In4 Pb1 Te7 in P-3m1, trigonal
functional: MACE-MPA-0 (machine-learned potential)
remark: doubtful: it includes the strain energy of another functional's geometry
E_f: -0.28 eV per atom

Ag2 Cu3 In1 Sn2 in Pm, monoclinic, biaxially strained by +1% in the (100) plane
functional: DFT (r2SCAN)
density of states within about 0.2 eV of the Fermi energy: 0.322 states/eV per atom
strain energy: 1.092 meV atom⁻¹
mean biaxial stress (tension positive): 1.023 GPa

As1 Co2 K1 Sb1 in I4mm, tetragonal, -0.75% axial strain in the [001] direction
functional: DFT (LDA)
density of states within about 0.2 eV of the Fermi energy: 0.441 states/eV per atom

B3 N4 Sc1 in Imm2, orthorhombic
functional: r2SCAN+rVV10
volume: 9.6 Å^3/atom

BiSbSe3 in Cm
functional: PBE+D3(BJ)
E_f: -0.29 eV per atom

Mo1 Nb3 O8 in Cmmm, orthorhombic, biaxially strained by -1% in the (100) plane
functional: DFT (PBEsol)
magnetization M: 0.09 Bohr magnetons per atom

β-Nb2N in P-31m, trigonal, biaxially strained by -3.6% in the (0001) plane
functional: PET-OMat-S (machine-learned potential)
strain energy: 35.19 meV atom⁻¹
mean biaxial stress (tension positive): -12.11 GPa

rutile GeO2 in P42/mnm, -2% uniaxial strain along [100]
functional: MACE-MPA-0 (machine-learned potential)
strain energy: 2.421 meV atom⁻¹
applied uniaxial stress (σ > 0 for tension): -3.986 GPa

zinc-blende BeO, (111) in-plane biaxial strain of +1.6%, no out-of-plane cell relaxation
functional: Tersoff (force field)
strain energy: 6.433 meV atom⁻¹
mean biaxial stress (tension positive): 8.406 GPa

Ge1 O8 Si3 in P3, trigonal, -1.6% axial strain in the [0001] direction
functional: DFT (LDA)
orientationally averaged effective hole mass (harmonic average): 1.767 m_e

Ba2 La1 Nb1 O6 in C2/m, monoclinic, biaxially strained by -1.5% in the (010) plane
functional: DFT (r2SCAN)
remark: doubtful
orientationally averaged effective hole mass (harmonic average): 1.492 m_e

Ba1 Hf1 O6 Pb1 Zr1 in Pmmm, orthorhombic
functional: DFT (PBE)
volume: 14.8 Å^3/atom

Cu2 Ga1 O4 Sc1 in P-3m1, trigonal, at 12 GPa
functional: DFT (PBEsol)
lowest ω_opt(Γ) (< 0 if imaginary): 36.16 cm^-1
ε_∞ (isotropic average): 6.261
mean long-wavelength refractive index: 2.502

Hf1 N4 Ti3 in P-6m2, hexagonal
functional: MACE-MPA-0 (machine-learned potential)
volume: 10.0 Å^3/atom

Rb2HgF4 in I4/mmm, at 2 GPa
functional: HSE06@PBE
theoretical electronic band gap: 3.57 eV

In1 N2 Sc1 in P4/mmm, tetragonal
functional: DFT (PBE)
remark: doubtful
ε_∞ (isotropic average): 11.65